- monoclinic SbGa3N4 [#8]: PET-OMat-S (machine-learned potential) GH 36.11 GPa, isotropic Young's modulus in the Voigt–Reuss–Hill (VRH) scheme 92.17 GPa, Poisson's ratio (Voigt–Reuss–Hill average) 0.276, polycrystalline longitudinal sound velocity 4.831 km s⁻¹, transverse sound velocity vt of the polycrystalline aggregate 2.686 km s⁻¹, Debye temperature from elastic constants 353.1 K
- K2FeO4 [Cmcm]: PET-OMat-S (machine-learned potential) GH 9.41 GPa, isotropic Young's modulus in the Voigt–Reuss–Hill (VRH) scheme 25.21 GPa, Poisson's ratio (Voigt–Reuss–Hill average) 0.340, polycrystalline longitudinal sound velocity 3.925 km s⁻¹, transverse sound velocity vt of the polycrystalline aggregate 1.933 km s⁻¹, Debye temperature from elastic constants 243.6 K